| formula | system | functional | ground-state q_Bader(Ge) [e] | final-state partial charge on Ge from Bader analysis, including the charge of the core hole [e] |
|---|---|---|---|---|
| bare Ge(100), with buckled dimers (p(2×2)) | surface Ge atom (bonded to 3 Ge, and to O of the adsorbate; 0.7 Å below the adsorbate-free surface's top heavy atom) beside intact adsorbed EtCOOH, coverage 0.78 per nm² | r²SCAN on r²SCAN+rVV10 geometries | 0.31 | 0.13 |